V3Mo2Cr4 in P-3m1, (10-10) surface, 10.8 Å film / r²SCAN / calculated E_gap: 0.00 eV
In2AuNi, slab cut parallel to the (11-20) plane, approx. thickness 8 Å, Ag instead of the outermost In / HSE / calculated E_gap: 0.00 eV